{"compound": "Cu(111) with 4.6×10¹⁴ Br/cm² on its terrace", "system": "etch step *CuBr + *Br → CuBr2(g) (the Cu is an adatom, and takes Br from the terrace), surface area of 0.88 nm² per cell", "method": "r2SCAN+rVV10", "remark": "the saddle may be that of another motion", "Bader charge of the reacting Br atom at the transition state [e]": -0.44}
{"compound": "Ru(0001) with 4.0×10¹⁴ Br/cm² on its terrace", "system": "etch step *RuBr + *Br → RuBr2(g) (the Ru is an adatom, and takes Br from the terrace), surface area of 1.01 nm² per cell", "method": "r2SCAN+rVV10", "Bader charge of the reacting Br atom at the transition state [e]": -0.35}